Crystal, Space group, System, Method, Remark, Result
SnIn3AgAu, Pmm2, under 1.5 GPa, r²SCAN, -, calculated band-gap energy 0.0 eV
CuPO4, I-4, in the unit cell of CuAsO4, HSE, -, calculated min. direct gap 1.991 eV
ScAuZnIn, F-43m, -, SCAN+rVV10, -, atomic volume 18 Å3/atom
Sc2C, Pnnm, -, GGA-PBEsol, -, "density of states N(E) averaged over approximately E_F ± 0.2 eV 1.114 states/eV per atom; Drude ħω_p (rms average over x, y and z) 1.582 eV; directionally averaged resistivity–mean free path product 26.22 10⁻¹⁶ Ω m²"
Ag2CuPt, P4mm, -, r²SCAN, -, enthalpy of formation 0.0 eV atom⁻¹
Cu2BaS2, I41/amd, "(001) biaxial strain, ε = -3%", GGA-PBEsol, doubtful, average ε_∞ 6.555; polarization-averaged long-wavelength refractive index 2.560
Cd2ZnSTe2, P3m1, -, N12, without LO-TO splitting, ω_max(Γ) 274 cm⁻¹
Ru3ZrB, Pm-3m, -, LDA, -, atomic volume 13 Å3/atom
La3CuO6, P2/m, -, AM05, -, calculated band-gap energy 0.6 eV
Sn2TlKBr6, R3, -, vdW-DF-cx, doubtful: it relaxed to a cell whose proportions differ from the given one's by over 8%, K_0 18 GPa
BaAu2SiO3Se, P1, -, SevenNet-0 (machine-learned potential), -, "arithmetic mean of the Voigt and Reuss shear moduli 7.69 GPa; Hill-averaged Young's modulus 20.45 GPa; isotropic Poisson ratio (VRH) 0.329; speed of sound (longitudinal, polycrystalline) 2.110 km/s; speed of sound (shear waves, polycrystal) 1.065 km/s; Debye temperature from elastic constants 128.8 K"
Cs3FrAt4, Im-3m, -, r²SCAN, -, "m_h* (harmonic average over directions) 0.877 m_0; max. Γ phonon freq. (computed cell) 54.73 cm⁻¹; E_mix (ref. FrAt and CsAt, both Pm-3m) 0.859 meV/atom"